First-principles data

With GGA-PBE, we obtain for indium on the aluminum site (In(Al)) (next to 5 Al and 6 Cu) in eta2-AlCu [C2/m] (1-in-15 replacement) a density of states within about 0.4 eV of the Fermi level of 0.204 states/eV per atom.
With GGA-PBE, we obtain for YTi2Si2 [P-3m1] a density of states within about 0.4 eV of the Fermi level of 0.836 states/eV per atom, a spin polarisation near the Fermi level of 3.25 % and a largest spin moment on one atom of 0.495 μB.
Calculations on P substituting for N (site 4 of 4) in W3Mo5N8 [P-6m2] (12.5% P) with LAK yield a density of states within about 0.4 eV of the Fermi level of 0.393 states/eV per atom.
Calculations on germanium on the silicon site (Ge(Si)) in CaF2-type cobalt disilicide (25% Ge doping) with r²SCAN yield a density of states within about 0.4 eV of the Fermi level of 0.349 states/eV per atom.
With LDA, we obtain for chlorine on the oxygen site (Cl(O)) (next to 1 Ti and 2 V) in TiVO4 [Pmn2_1] (12.5% Cl doping) a density of states within about 0.4 eV of the Fermi level of 0.411 states/eV per atom, a spin polarisation near the Fermi level of 64.27 %, a net spin moment of the cell of 2.938 μB and a largest spin moment on one atom of 1.309 μB.
With rev-vdW-DF2, we obtain for antimony on the molybdenum site (Sb(Mo)) in TaMoS2Se2 [P-6m2] (1-in-4 replacement) (remark: doubtful) a density of states within about 0.4 eV of the Fermi level of 0.528 states/eV per atom.
Calculations on neutral carbon on the boron site (C(B)) in LiB2C4 [Cmmm] (calculated in a cell of 28 atoms) with GGA-PBE yield a density of states within about 0.4 eV of the Fermi level of 0.152 states/eV per atom.
Calculations on Mn substituting for W in TiW2CN2 [P-6m2] (1 in 8) with rev-vdW-DF2 (remark: doubtful) yield a density of states within about 0.4 eV of the Fermi level of 0.334 states/eV per atom.
Calculations on neutral titanium on the molybdenum site (Ti(Mo)) in TiMoN2 [P-3m1] (calculated in a cell of 36 atoms) with r²SCAN yield a density of states within about 0.4 eV of the Fermi level of 0.409 states/eV per atom.
Calculations on neutral hafnium on the molybdenum site (Hf(Mo)) in HfMoCN [P3m1] (calculated in a cell of 36 atoms) with GGA-PBEsol yield a density of states within about 0.4 eV of the Fermi level of 0.407 states/eV per atom.
Calculations on ZrHf3N4 [C2/m] with r²SCAN yield a density of states within about 0.4 eV of the Fermi level of 0.293 states/eV per atom.
Calculations on a neutral C vacancy (next to 4 Ta and 2 V) in VTaC2 [P4/mmm] (32-atom cell) with GGA-PBE yield a density of states within about 0.4 eV of the Fermi level of 0.557 states/eV per atom.
With GGA-PBE, we obtain for scandium monosulfide [Immm] a density of states within about 0.4 eV of the Fermi level of 0.530 states/eV per atom.
Calculations on neutral hafnium on the titanium site (Hf(Ti)) (site 2 of 2) in HfTi2WSi8 [Pm] (calculated in a cell of 24 atoms) with GGA-PBEsol yield a density of states within about 0.4 eV of the Fermi level of 0.379 states/eV per atom.
With GGA-PBE, we obtain for TiWAl6 [C2/m] a density of states within about 0.4 eV of the Fermi level of 0.306 states/eV per atom.
With PBE+SOC, we obtain for lead on the cadmium site (Pb(Cd)) (next to 8 Cd and 2 Sb) in Cd6SnSb [P4/mmm] (16.7% Pb doping) a density of states within about 0.4 eV of the Fermi level of 0.441 states/eV per atom.
With r²SCAN, we obtain for a free-standing 2D crystal of Ge4Te3SSe4 a density of states within about 0.4 eV of the Fermi level of 0.299 states/eV per atom.
With optB88-vdW, we obtain for a neutral vacant phosphorus site (Vac(P)) in tungsten phosphide [I4_1md] (calculated in a cell of 36 atoms) a density of states within about 0.4 eV of the Fermi level of 0.504 states/eV per atom.
With GGA-PBE, we obtain for Pd4GeSi3 [R3] a density of states within about 0.4 eV of the Fermi level of 0.364 states/eV per atom.
Calculations on Li5TiNAs2 [P4/mmm] with LDA yield a density of states within about 0.4 eV of the Fermi level of 0.186 states/eV per atom.
Calculations on MoSiC2 [R3m] with GGA-PBE (remark: doubtful: the average over energy may be far from the value at the Fermi level itself, and can even change the other way) yield a density of states within about 0.4 eV of the Fermi level of 0.490 states/eV per atom.
With GGA-PBE, we obtain for BaGe3 [R-3m] (remark: doubtful) a density of states within about 0.4 eV of the Fermi level of 0.434 states/eV per atom.
Calculations on zirconium on the titanium site (Zr(Ti)) in TiCo2NiSi5 [Imm2] (1-in-4 replacement) with GGA-PBEsol yield a density of states within about 0.4 eV of the Fermi level of 0.390 states/eV per atom.
With r²SCAN, we obtain for Ge substituting for Si (4-fold site) in ZrCuSi2 [P4/nmm] (under -1% of biaxial strain in the (001) plane (on the ordered crystal's own axes), 1 in 16) a density of states within about 0.4 eV of the Fermi level of 0.319 states/eV per atom.